Calculated properties

With r2SCAN meta-GGA, we obtain for a complex of a Si substitutional on La and a vacancy on the O sublattice in A-La2O3 (charge +2, at a 6-fold site of O, C1 but nearly Cs symmetry, local vibrational mode: the highest of 4) (remark: its lab check passed, but had no case like this) a harmonic vibrational frequency shift on substituting ³⁰Si for the defect's ²⁸Si of -13.5 cm^-1.

With LAK with a full core hole on r2SCAN geometries, we obtain for an O atom (neighbours Ga at 1.80 Å (which has 4 O), In at 2.14 Å (6 O), In at 2.14 Å (6 O)) in amorphous In-Ga-Zn oxide (In:Ga:Zn = 2:3:1) (defect-free, quenched sample 6, 1 eV broadening, energy scale calibrated to ZnO's measured peak) (remark: such values missed their lab check; a learned potential made the glass) an O K-edge absorption onset at a cross section of 0.25 Mb of 532.26 eV, a centroid energy of the O K-edge absorption spectrum between 528 and 548 eV of 538.24 eV, an energy position of peak 1 of 2 in the O K-edge X-ray absorption near-edge structure of 534.3 eV and an energy of the 2nd of 2 peaks in the O K-edge XANES of 537.1 eV.

Calculations on an O atom (bonded to 4 In; 3.31 Å from the defect) at an O vacancy with one H 3.8 Å away (charge -1; as H on metal; the missing O was bonded to 1 Ga and 2 Zn; the metals nearest to the vacant site are In at 1.6 Å, In at 1.8 Å, Zn at 1.9 Å, Zn at 3.5 Å and In at 3.6 Å) in amorphous In-Ga-Zn-O (In:Ga:Zn = 5:1:3) with LAK on r2SCAN geometries (remark: such values missed their lab check; a learned potential made the glass; it may ionize in a larger cell; metals trap two of the electrons, and in HSE06 such forms are almost never as stable as charge +1) yield a ¹⁷O quadrupolar coupling constant C_Q of 2.59 MHz.

Calculations on a complex of a C substitutional on O and a vacancy on the O sublattice in α-quartz SiO2 (space group P3221, trigonal) (net spin 1 μB at charge +3 and 0 μB at charge +2, in a metastable form at charge +2) with HSE06 hybrid DFT (remark: one charge is never the lowest (negative U); the pair isn't bound at some charges; an unsure charge correction; such energies were too low in their lab check) yield a vertical PL energy, conduction band electron captured by the defect at q = +3 of 3.43 eV and an E_opt (vertical), hole photoionization to the valence band from charge +3 of 4.40 eV.

Calculations on an O atom (bonded to 4 In; 2.50 Å from the defect) at an O vacancy (charge +2; the missing O was bonded to 4 In; nearest metals In at 2.0 Å, In at 2.5 Å, In at 2.9 Å, In at 3.0 Å and Zn at 3.2 Å) in amorphous indium zinc oxide with an atomic In:Zn ratio of 5:1 with HSE06 on r2SCAN geometries (remark: such values missed their lab check; a learned potential made the glass; includes a lasting rearrangement of the glass) yield a ¹⁷O quadrupolar coupling constant C_Q of 1.72 MHz.

With TASK on r2SCAN geometries, we obtain for cubic SrTiO3 (Pm-3m) with Sb/(Sb+Ti) = 12.5% (2.1×10²¹ cm⁻³) (periodic array of neutral dopants, at the undoped r2SCAN lattice, no spin-orbit coupling) (remark: not checked against measurements; forms that distort the whole host were lower) a shift of the lowest VBM sublevel (doped − undoped) of -0.384 eV, a spectral weight of the lowest sublevel of the split valence band edge of 34 %, an energy of the second-lowest VBM-derived level in the doped crystal relative to the undoped VBM of -0.129 eV and a VBM spectral weight (second split component from the bottom) of 65 %.

Calculations on gaseous IrCp(C4H6) (name: (butadiene)(cyclopentadienyl)iridium) with binary-encounter-Bethe (BEB) theory on G0W0 levels//ωB97X-D3(BJ) (remark: not checked against measurements) yield a maximum total electron-impact ionization cross section of 31.3 Å² and an incident electron energy at maximum ionization cross section of 69 eV.

With r2SCAN molecular dynamics, we obtain for one impact of a neutral 5 eV H atom on unsupported monolayer h-BN (incident along the normal, on a line that passes 0.71 Å from B at the top and 0.73 Å from N at the top, slab at 0 K) (remark: not checked against measurements; one trajectory, not a mean) an E_kin(reflected H) of 3.38 eV, a H energy retention on reflection of 67.6 %, a θ_out of reflected H w.r.t. the surface normal of 9 degrees and a H scattering angle on reflection (0 = undeflected) of 171 degrees.

With HSE06 hybrid DFT, we obtain for a vacancy on the As sublattice in cubic AlAs (net spin 1 μB at charge 0 and 0 μB at charge -1) (remark: one charge is never the lowest (negative U)) a configuration-coordinate difference ΔQ between the q = 0 and q = -1 equilibrium geometries of 3.68 amu^½ Å and a largest atomic displacement between the 0 and -1 charge states of 0.24 Å.

Calculations on an O atom (bonded to 3 Al at 1.74 to 1.79 Å; 2.3 Å from the defect's centre; 5.2 Å into the amorphous Al2O3 from the interface) at an O vacancy (charge 0; 4.2 Å into the amorphous Al2O3 from the interface) in a stack of Al2O3 on In3GaZn2O8 (both amorphous) with HSE06 ΔSCF (remark: atoms' shifts narrowly missed their lab check; one small model of the interface) yield an O 1s core-electron binding energy shift (ΔCEBE), zeroed at the interior average of the amorphous Al2O3 film without the defect of 0.04 eV.

With PBEsol (partly with r2SCAN force constants) + T-matrix and Boltzmann transport, we obtain for a N substitutional on Sb in zinc blende GaSb (neutral, 1e20 defects/cm³) (remark: the same calculation in r2SCAN missed its lab check; the host's gap nearly or wholly closes in this functional; sensitive to a small gap between the defect's levels) a lattice thermal conductivity reduction at room temperature of 37 % and a 300 K thermal resistivity rise due to defects of 20 m K/kW.

With HSE06+rVV10 on r2SCAN+rVV10 geometries, we obtain for one Zn atom on free-standing monolayer 1H-MoTe2 with one Mo vacancy (remark: the same calculation in r2SCAN+rVV10 missed its lab check) an E_bind at the most favourable binding site, free-atom reference, positive when bound of 2.54 eV, a relative energy of the permeation transition state (reference: isolated atom) of -0.20 eV, a lowest-energy-site energy with respect to an adatom on the pristine monolayer of -2.28 eV and a saddle-point energy for permeation through the sheet, relative to an adatom on the pristine sheet of 0.05 eV.

With optB88-vdW//rev-vdW-DF2, we obtain for the reaction Ir(Me-amd)(CO)2* → Ir(CH3NC(CH3)NCH2)(CO)2* + H* on Ir(111) precovered with 1.9 Me-amd per nm² (1.61 nm² cell, Me-amd: N,N'-dimethylacetamidinate) (remark: the same calculation in rev-vdW-DF2 missed its lab check on clean surfaces' barriers) an E_a from the adsorbed reactant of 0.53 eV, a transition-state energy referenced to the vapour-phase reactant of -2.58 eV and a coverage-induced shift of the transition-state energy from its clean-surface value, both relative to the gas phase of 0.26 eV.

Calculations on an ordered alloy with Te on 1 of 8 N sites in AlN (space group P63mc) (wurtzite structure, neutral Al8N7Te cell of symmetry P3m1, in tension along [0001], other stresses relaxed) with DFT (PBEsol) yield a Cauchy stress at 1% tensile strain of 2.97 GPa, a Cauchy stress at 2.5% tensile strain of 7.28 GPa, a Cauchy stress at 5% tensile strain of 13.9 GPa, a Cauchy stress at 7.5% tensile strain of 19.4 GPa, a Cauchy stress at 8.8% tensile strain of 21.3 GPa and a Cauchy stress at 9.4% tensile strain of 21.9 GPa.

With HSE06 + one-dimensional multiphonon theory, we obtain for Cl on C's site next to a vacancy of Si in 4H-SiC (space group P63mc) (on the hexagonal site of C and the quasi-cubic site of Si, net spin 2 μB at charge +1 and 1 μB at charge 0) (remark: the spin is unsure; the carrier changes its orbital on the way; other routes probably dominate; such values missed their lab check badly, and real capture can be far faster) a hole-capture cross section of the 0 charge state at room temperature, direct multiphonon process of 2.2e-21 cm², a hole-capture cross section of the 0 charge state at 150 K, direct multiphonon process of 1.6e-21 cm², a hole-capture cross section of the 0 charge state at 450 K, direct multiphonon process of 4.8e-21 cm², a hole capture coefficient C_p at room temperature by direct multiphonon capture, initial charge state 0 of 2e-14 cm³/s and a thermal activation energy of σ_p near 300 K, hole capture by the defect in charge state 0 of 0.03 eV.

Calculations on the reaction CH3CHCH* → CH3CCH* + H* on Al/Ru-terminated RuAl(110) with r2SCAN+rVV10//rev-vdW-DF2 (remark: not checked against measurements; the slab's lower magnetic state isn't used) yield a reaction energy with each species adsorbed separately of -0.94 eV.